Computed values

compound & space group & system & method & remark & result \\
\hline
W$_3$Al$_2$Si$_4$ & C2 & - & GGA-PBEsol & - & phonon-limited resistivity at 300 K 47.7 μΩ cm \\
K$_2$MgSiS$_4$ & I-42m & - & r2SCAN meta-GGA & without LO-TO splitting & highest zone-center phonon frequency 513 cm-1 \\
Ga$_5$P$_3$Se$_3$ & Pmm2 & - & GGA-PBEsol & - & lowest optical phonon at the zone centre (negative if imaginary) 41.11 cm⁻¹ \\
KTlS & P3m1 & - & GGA-PBEsol & without LO-TO splitting & highest zone-center phonon frequency 218 cm-1 \\
K$_3$Na$_6$AsP$_2$ & Immm & - & LDA (VWN) & doubtful: it includes the strain energy of another functional's geometry & energy of mixing from KNa2P and KNa2As in the Fm-3m structure 1.134 meV/atom \\
GaAl$_2$N$_3$ & I4/mmm & -1.6% (001) biaxial strain & r2SCAN meta-GGA & doubtful & lattice thermal conductivity along the c axis at 300 K 23.33 W/(m K) \\
PtPdTe$_3$S & P3m1 & - & r²SCAN+SOC & - & theoretical band gap 0.00 eV \\
MgCd$_3$SeTe$_3$ & P3m1 & - & rMS-RPBEl & - & formation energy -0.59 eV/atom \\
CuZr2 & C2/m & - & r2SCAN meta-GGA & - & lowest optical phonon at the zone centre (negative if imaginary) 96.07 cm⁻¹ \\
Hg2GeTe4 & I-4 & - & SevenNet-l3i5 (machine-learned potential) & - & formation energy -0.12 eV/atom \\
TaRh2Al3 & P4mm & - & GGA-PBEsol & - & shear modulus (Hill average) 73.74 GPa; Young's modulus (Hill average) 194.7 GPa; elastic constant C11 242.5 GPa; elastic constant C12 166.1 GPa; elastic constant C13 151.4 GPa; elastic constant C33 208.0 GPa \\
TaIr$_2$Ga & I4/mmm & - & LAK & doubtful: it includes the strain energy of another functional's geometry & formation energy -0.71 eV/atom \\